First-principles data

Q: What does r²SCAN give for Mg2Al2Se5 [P-3m1] (+3% shear strain between [1-100] and [0001])?
A: The theoretical lowest direct band-gap energy E_dir is 1.891 eV.

Task: estimate the r²SCAN result for monoclinic SnV₃O₈ [P2, #3] (+0.75% equibiaxial strain in (100)).
Answer: magnetic moment 0.25 μB/atom

Task: estimate the optB88-vdW result for tetragonal Mn₃Ge [I4/mmm, #139].
Answer: magnetic moment 0.23 μB/atom
As measured, Mn3Ge (I4/mmm) has a saturation moment per atom of 0.23 μB (D0_22, 298 K, composition Mn3.4Ge).

Task: estimate the HSE06+D3(BJ) result for CH7N7O4 [Pc] (at 2 GPa).
Answer: theoretical lowest direct band-gap energy E_dir 3.731 eV

Task: estimate the r²SCAN result for hexagonal Al₂PtIrMg₄ [P6̄m2, #187] (+2% equibiaxial strain in (0001)).
Answer: unit-cell parameter a 4.409 angstrom, c-axis length 8.504 angstrom, density 6.247 g/cm3, mean nearest-neighbour distance 2.677 angstrom, min. Pt–1NN distance 2.545 angstrom and maximum first-shell bond length around platinum 2.545 angstrom

Q: What does PBEsol give for orthorhombic PtAl₂ [Cmc2₁, #36]?
A: The density is 8.820 g/cm3, the mean nearest-neighbour distance is 2.578 angstrom, the unit-cell parameter a is 3.224 angstrom, the cell parameter along the b axis is 8.461 angstrom, the c-axis length is 6.876 angstrom and the average Al-site bond length (12 nearest neighbors) is 2.862 angstrom.
In the lab, PtAl2 (Fm-3m) shows a density of 7.963 g/cm³ (X-ray).

Q: What does PBEsol give for trigonal Cd₂MgF₆ [P3̄1m, #162]?
A: The ΔEf is -2.54 eV per atom.

Q: What does HSE06 give for tetragonal PdTa₂ [I4/mcm, #140] (fixed Ta₂Ni cell)?
A: The electronic density of states near the Fermi level (within about 0.2 eV) is 0.645 states/eV per atom.

Task: estimate the PET-OMat-S (machine-learned potential) result for rhombohedral Zn₅Hg₂S₅Se₂ [R3m, #160].
Answer: polycrystalline shear modulus in the Voigt-Reuss-Hill approximation 25.41 GPa, isotropic Young's modulus in the Voigt–Reuss–Hill (VRH) scheme 66.54 GPa, c11 95.14 GPa, c12 38.99 GPa, c13 36.13 GPa and c33 111.9 GPa

Task: estimate the SevenNet-l3i5 (machine-learned potential) result for rhombohedral NaBrF₆ [R3̄m, #166].
Answer: V/N 15.9 Å3/atom

Q: What does DD-r2SCANH give for AgAlClBr3 [P1]?
A: The theoretical lowest direct band-gap energy E_dir is 6.297 eV.

Q: What does PBEsol+SOC give for tetragonal MoFeSr₂O₆ [P4/mmm, #123]?
A: The electronic density of states near the Fermi level (within about 0.2 eV) is 0.288 states/eV per atom, the maximum local spin moment is 3.407 μB and the largest magnitude of the atomic orbital moment μL is 0.061 μB.